Calculated properties

r2SCAN meta-GGA predicts that a Ga atom (with a share of the trapped electrons; neighbours O at 1.85, 1.87 and 1.90 Å; nearest metal In at 2.65 Å; 1.79 Å from the defect) at an O vacancy (charge 0; the missing O was bonded to 3 In and 1 Ga; nearest metals In at 1.7 Å, Ga at 1.8 Å, In at 2.4 Å, In at 2.6 Å and Zn at 3.3 Å) in a-InGaZnO$_4$ (low density, 5.53 g/cc) (remark: a learned potential made the glass) has a change in s-orbital occupation in the atomic sphere relative to the same atom in the defect-free structure of 0.08.